DFT results

hexagonal La$_2$O$_3$ (P-3m1), Y atom occupying a La lattice site, charge +1, spin 1/2, about C1 symmetry, nucleus: La with 7 O at 2.32 to 2.78 Å, 2.78 Å from the atom with the most spin; PBEsol on HSE06 geometries (remark: the isotropic part lacks core polarization); isotropic ¹³⁹La hyperfine coupling a -12.2 MHz; axial ¹³⁹La hyperfine coupling b (A∥ = a + 2b) 0.76 MHz